Calculated properties

Crystal, Case, Method, P_sp (half the switching charge along c) [μC/cm²]
wurtzite Al0.67Sc0.33N with Y on 16.7% of the cation sites, "(0001) film at +3% biaxial strain, one quasi-random Al24Sc16Y8N48 cell, uniform polarization reversal through the layered hexagonal structure", r²SCAN, 67.0